gaseous SbCl2(NHMe) (name: dichloro(methylamido)antimony) was studied in binary-encounter-Bethe (BEB) theory on G0W0 levels//ωB97X-D3(BJ) (remark: not checked against measurements), where its total electron-impact ionization cross section at 10 eV equals 0.0318 Å², its total electron-impact ionization cross section at 12 eV equals 0.666 Å², its total electron-impact ionization cross section at 15 eV equals 2.92 Å², its total electron-impact ionization cross section at 20 eV equals 7.01 Å², its total electron-impact ionization cross section at 30 eV equals 12.4 Å² and its total electron-impact ionization cross section at 50 eV equals 16.5 Å².

Within r2SCAN meta-GGA, the Si-Si pair (Si(Hf)–Si(Hf)) in monoclinic HfO2 (overall spin moment 1 μB when the defect charge is +1, 0 μB when it is 0) (remark: from an extrapolated curve; such barriers missed their lab check, and real ones can be far lower) is found to have a classical barrier to electron trapping by the defect in charge state +1, from configuration-coordinate curves of 0.98 eV and an electron capture barrier from Marcus theory (initial charge state +1) of 1.83 eV.

Within binary-encounter-Bethe (BEB) theory on Hartree-Fock orbitals with an ωB97M-V threshold, gaseous Co(allyl)(CO) (name: (allyl)(carbonyl)cobalt) (remark: not checked against measurements; its ionization threshold is unsure) is found to have a total electron-impact ionization cross section at 8 eV of 0.235 Å², a total electron-impact ionization cross section at 10 eV of 0.821 Å², a total electron-impact ionization cross section at 12 eV of 1.42 Å² and a total electron-impact ionization cross section at 15 eV of 2.33 Å².

Within RPBE//rev-vdW-DF2, Hf(NH2)F on the mixed hafnium/nitrogen-terminated HfN (100) surface (remark: the same calculation in rev-vdW-DF2 missed its lab check) is found to have a reaction energy to form it from solid hafnium and gaseous HF, NH3 and H2 of -2.41 eV.

Within PBEsol on r2SCAN geometries, dissolved Ta in MoC (space group P-6m2) (rich limits set by the pure elements or spontaneous vacancies, ignoring other compounds) (remark: not checked against measurements; this route is in doubt) is found to have an activation energy for interstitial diffusion at equilibrium under Mo-rich conditions, referenced to the most stable site of 12.76 eV and an activation energy for interstitial diffusion at equilibrium under C-rich conditions, referenced to the most stable site of 13.21 eV.

The etch step (*Si)3Si• + PF5(g) → (*Si)3SiF + PF4(g) (the dangling bond taking F from PF5) on Si(111) covered by 1 ML F (one per top Si atom) (1.15 nm² supercell) was studied in transition-state theory on HSE06-D3(BJ)//r2SCAN+rVV10 with a CCSD(T) cluster correction (remark: this method missed its lab check on barriers; a structure isn't fully relaxed; semilocal DFT tends to lower or remove radicals' barriers), where its log10 of the pseudo-first-order rate constant in s⁻¹ per free site, from the gas at 1 Torr and 25 °C equals -17.3, its log10 of the pseudo-first-order rate constant in s⁻¹ per free site, from the gas at 1 Torr and 250 °C equals -9.3 and its log10 of the pseudo-first-order rate constant in s⁻¹ per free site, from the gas at 1 Torr and 600 °C equals -4.7.

Within r2SCAN with half a core hole, an O atom (neighbours Ga at 1.87 Å (which has 4 O), Zn at 2.03 Å (4 O), In at 2.26 Å (6 O), In at 2.61 Å (6 O)) in a-InGaZnO (In:Ga:Zn = 2:2:1) (quenched structure 8, no defects, broadening of 1 eV, energy axis shifted so the ZnO peak matches experiment) (remark: such values missed their lab check; a learned potential made the glass) is found to have an oxygen K-edge XAS onset (0.25 Mb cross-section threshold) of 531.86 eV, an O K-edge absorption centroid position in the 528–548 eV window of 538.30 eV, a position of the 1st of 2 absorption peaks at the O K edge of 534.0 eV and an O K-edge XAS peak position (peak 2 of 2) of 537.7 eV.

Within rev-vdW-DF2 with HSE06 band edges, a Ce dopant on a Ga site (Ce(Ga)) in corundum-type Ga2O3 (each chemical potential set to the energy per atom of the pure element) (remark: not checked against measurements) is found to have a ΔH_f (E_F = E_VBM + E_g/2) of -2.84 eV and a most stable charge state with the Fermi level at midgap of 1 e.

A Zn atom (bonded to 3 Pt of the surface) of the adsorbed product of the step ZnEt* → Zn* + Et* (earlier: ZnEt2 dissociates at its bond to Et) on clean Pt(111) surface (adsorbate coverage of 0.94 per nm²) was studied in RPBE ΔSCF on r2SCAN+rVV10 geometries (remark: not checked against measurements; the program warned about the relaxation's electronic state; the product may have lower forms), where its work-function-corrected Zn 2p3/2 core-level shift relative to Zn bonded to 2 C in gaseous ZnEt2 (adsorbate-free surface Φ added) equals -1.83 eV.

Within rev-vdW-DF2, the band of the symmetric Ru-Al stretch of Al bonded to eight Al and Ru (mixed with the motion of the slab's own bonds; one mode per cell) at the reacting site after the step RuCp2 → Ru(C5H5)* + C5H5* on clean Al(111) surface (1.1 nm² surface cell) (remark: not checked against measurements; the product may have lower forms; less sure, as it couples to atoms that were held) is found to have an infrared intensity per cell for polarization perpendicular to the surface of 0.1 km/mol.

Within RPBE, an ordered alloy with Y on 1 of 16 Cu sites in Cu (space group Fm-3m) (neutral Cu15Y cell of symmetry Im-3m, in tension along [110], other stresses relaxed) is found to have a true stress at 1% tensile strain of 0.82 GPa, a true stress at 2.5% tensile strain of 1.67 GPa, a true stress at 3.8% tensile strain of 2.12 GPa, a true stress at 4.4% tensile strain of 2.27 GPa, a true stress at 5% tensile strain of 2.37 GPa and a true stress at 6.1% tensile strain of 2.45 GPa.

Within HSE06 hybrid DFT, Ge on Hf's site near the interface of monoclinic HfO2(001) on amorphous SiO2 (interface 2, 0.5 Å deep in monoclinic HfO2, 7 bonds to O) (remark: one site in one model; this method missed its lab check) is found to have an effective correlation energy U (negative for negative-U behavior), charge state -1 of -0.81 eV.